Simulation summary

* zinc-blende GaAs (F-43m), As on Ga's site next to B on Ga's site, charge +1, spin 1/2, about Cs symmetry, nucleus: As with 4 As at 2.49 to 2.65 Å, part of the defect, 2.65 Å from the atom with the most spin: r2SCAN on HSE06 geometries (remark: the isotropic part lacks core polarization; in a test radical the isotropic part was over 25% off the all-electron value) Fermi contact hyperfine constant of ⁷⁵As 2362 MHz, ⁷⁵As anisotropic hyperfine constant b (A∥ = a + 2b) -19.1 MHz